Computed values

| Crystal | Space group | Theory | Result |
|---|---|---|---|
| Hf2Ta2O9 | P2/m, #10 | r²SCAN | net spin moment 0.00 μB/atom |
| Cu13Al2SnS16 | I-42m, #121 | r²SCAN | reflectance contrast between polarisations at 555 nm 0 points |